Calculated properties

Compound; Case; Functional; Remark; Result
a-InGaZnO₄ (low density, 5.53 g/cc); In atom (bonded to 5 O at 2.05 to 2.22 Å) (the higher in coupling of 2 such), quenched structure 1, no defects; HSE06 on r2SCAN geometries; "such values missed their lab check, which had only other elements; a learned potential made the glass"; quadrupole coupling C_Q of ¹¹⁵In 172 MHz
amorphous oxide of In and Ga in the atomic ratio 3:1; "In atom (with a share of the trapped electrons; neighbours O at 2.04, 2.11 and 2.16 Å; nearest metal In at 2.84 Å; 3.18 Å from the defect) at interstitial H (charge -1; as a hydroxyl; nearest metals In at 2.6 Å, In at 2.6 Å, In at 2.7 Å, Ga at 2.8 Å and Ga at 2.9 Å)"; LAK on r2SCAN geometries; "such values missed their lab check, which had only other elements; a learned potential made the glass; it may ionize in a larger cell; metals trap two of the electrons, and in HSE06 such forms are almost never as stable as charge +1"; "quadrupole coupling C_Q of ¹¹⁵In 292 MHz; field-gradient asymmetry η 0.51"
amorphous In₂O₃ (a-In₂O₃); In atom (bonded to 5 O at 2.02 to 2.23 Å), quenched structure 4, no defects; r2SCAN; "such values missed their lab check, which had only other elements; a learned potential made the glass"; "quadrupole coupling C_Q of ¹¹⁵In -239 MHz; field-gradient asymmetry η 0.73"
amorphous In-Ga-Zn-O (In:Ga:Zn = 10:1:1); "In atom (bonded to 5 O; to 4 O without the defect; 2.52 Å from the defect) at interstitial H (charge +1; as a hydroxyl; nearest metals In at 2.5 Å, In at 2.7 Å, Zn at 2.7 Å, In at 2.9 Å and In at 3.1 Å)"; r2SCAN; "such values missed their lab check, which had only other elements; a learned potential made the glass; the sign means little, as η is near 1"; "quadrupole coupling C_Q of ¹¹⁵In 292 MHz; field-gradient asymmetry η 0.99"
amorphous In-Ga-Zn-O (In:Ga:Zn = 3:1:2); "In atom (bonded to 4 O and 1 H; to 5 O without the defect; 2.02 Å from the defect) at an O vacancy holding two H (charge 0; as two H on metals; the missing O was bonded to 4 In; nearest metals In at 1.9 Å, In at 2.2 Å, In at 2.4 Å, In at 2.4 Å and Ga at 3.4 Å)"; LAK on r2SCAN geometries; "such values missed their lab check, which had only other elements; a learned potential made the glass"; quadrupole coupling C_Q of ¹¹⁵In 232 MHz
amorphous In-Ga-Zn-O (In:Ga:Zn = 5:1:6); "In atom (neighbours O at 2.10, 2.15, 2.19, 2.30, 2.36 and 2.38 Å; nearest metal Zn at 3.07 Å; 2.57 Å from the defect) at interstitial H (charge +1; as a hydroxyl; nearest metals Zn at 2.5 Å, In at 2.6 Å, In at 2.7 Å, In at 3.1 Å and Ga at 3.2 Å)"; HSE06 on r2SCAN geometries; "such values missed their lab check, which had only other elements; a learned potential made the glass"; "quadrupole coupling C_Q of ¹¹⁵In 189 MHz; field-gradient asymmetry η 0.70"
amorphous oxide of In and Ga in the atomic ratio 1:1; In atom (bonded to 6 O at 2.17 to 2.24 Å), quenched structure 3, no defects; HSE06 on r2SCAN geometries; "such values missed their lab check, which had only other elements; a learned potential made the glass; the sign means little, as η is near 1"; quadrupole coupling C_Q of ¹¹⁵In -148 MHz
amorphous In-Ga-Zn-O (In:Ga:Zn = 2:1:1); In atom (bonded to 4 O at 2.01 to 2.13 Å), quenched structure 1, no defects; r2SCAN with semicore states; "such values missed their lab check, which had only other elements; a learned potential made the glass"; quadrupole coupling C_Q of ¹¹⁵In 225 MHz